Simulation summary

Q: What does r2SCAN+rVV10 give for C$_{26}$H$_{31}$NO$_{3}$ [P1]?
A: The bulk modulus is 13 GPa.

Task: estimate the r2SCAN result for Mn$_{2}$Co$_{5}$SiB$_{2}$ [P4/mbm].
Answer: bulk modulus 235 GPa

Q: What does r2SCAN give for V$_{2}$CuAl [P2$_{1}$/m]?
A: The bulk modulus is 161 GPa.

Q: What does r2SCAN give for La$_{6}$Y$_{5}$Mg [Immm]?
A: The bulk modulus is 31 GPa.

Q: What does r2SCAN give for Pb$_{2}$TmSbO$_{6}$ [C2/m]?
A: The bulk modulus is 151 GPa.

Q: What does r2SCAN give for MnRu$_{5}$Al$_{4}$ [P4/mmm]?
A: The bulk modulus is 218 GPa.

Task: estimate the r2SCAN result for CuGa$_{2}$SeS$_{3}$ [P1].
Answer: bulk modulus 40 GPa

Q: What does r2SCAN+rVV10 give for C$_{3}$H$_{9}$AsN$_{6}$O$_{4}$ [P-1]?
A: The bulk modulus is 24 GPa.

Task: estimate the r2SCAN+rVV10 result for Sr$_{4}$AuBi$_{2}$ [R-3m].
Answer: bulk modulus 33 GPa

Task: estimate the r2SCAN result for NdCr$_{2}$Si$_{2}$ [I4/mmm].
Answer: bulk modulus 97 GPa

Q: What does r2SCAN give for YPtP [P6$_{3}$/mmc]?
A: The bulk modulus is 137 GPa.

Q: What does r2SCAN give for Ru$_{2}$HfAl [P4/mmm]?
A: The bulk modulus is 212 GPa.

Q: What does r2SCAN give for MnFe$_{15}$ [Pm-3m]?
A: The bulk modulus is 163 GPa.

Task: estimate the r2SCAN result for lanarkite (Pb$_{2}$O(SO$_{4}$)).
Answer: bulk modulus 45 GPa

Task: estimate the r2SCAN result for Nb$_{4}$GeB$_{2}$P [P-6m2].
Answer: bulk modulus 198 GPa

Task: estimate the r2SCAN result for RhSnF$_{6}$ [P-1].
Answer: bulk modulus 29 GPa